DFT results

PBEsol run on TiSi2 (space group Fddd, orthorhombic), random substitution of silicon by germanium, 2.9 per 100 lattice sites, or 4% of the Si sites finished: shortest Ge–Ge distance = 2.61 angstrom, minimum Ge–Ti nearest-neighbor distance = 2.55 angstrom, minimum Ge–Si nearest-neighbor distance = 2.53 angstrom, shortest Ti–Ti distance = 3.15 angstrom, minimum Ti–Si nearest-neighbor distance = 2.52 angstrom, shortest Si–Si distance = 2.48 angstrom
PBEsol run on MoSi2 (space group I4/mmm, tetragonal), random substitution of silicon by germanium, 3.2 per 100 lattice sites, or 5% of the Si sites finished: shortest Ge–Ge distance = 2.67 angstrom, minimum Ge–Mo nearest-neighbor distance = 2.61 angstrom, minimum Ge–Si nearest-neighbor distance = 2.61 angstrom, shortest Mo–Mo distance = 3.17 angstrom, minimum Mo–Si nearest-neighbor distance = 2.56 angstrom, shortest Si–Si distance = 2.56 angstrom
PBEsol run on WSi2 (space group I4/mmm), randomly placed Ge atoms on Si sites, 3.2 per 100 lattice sites, or 5% of the Si sites finished: shortest Ge–Ge distance = 2.66 angstrom, minimum Ge–W nearest-neighbor distance = 2.62 angstrom, minimum Ge–Si nearest-neighbor distance = 2.61 angstrom, shortest W–W distance = 3.18 angstrom, minimum W–Si nearest-neighbor distance = 2.57 angstrom, shortest Si–Si distance = 2.57 angstrom
PBEsol run on CoSi2 (space group Fm-3m), randomly placed Ge atoms on Si sites, 5.8 per 100 lattice sites, or 9% of the Si sites finished: shortest Ge–Ge distance = 2.69 angstrom, minimum Ge–Co nearest-neighbor distance = 2.31 angstrom, minimum Ge–Si nearest-neighbor distance = 2.64 angstrom, shortest Co–Co distance = 3.68 angstrom, minimum Co–Si nearest-neighbor distance = 2.26 angstrom, shortest Si–Si distance = 2.61 angstrom